With r2SCAN shifted to the HSE06 gap, we obtain for Cs3Pu(PO4)2 [C2/m, monoclinic] a n (λ = 589 nm, E nearly ⊥ ab) of 1.64, a refractive index n along [010] at λ = 589 nm of 1.67 and a real part of the refractive index at 589 nm with the electric field 7° off the a axis of 1.67.
With r²SCAN, we obtain for Ag2Cr2SiS6 [C2/m, monoclinic] an electron effective mass m_e* at 13° to [101] of 1.8 mₑ, an electron effective mass along b of 2.3 mₑ and an electron effective mass m_e* at 23° to [10−1] of 2.4 mₑ.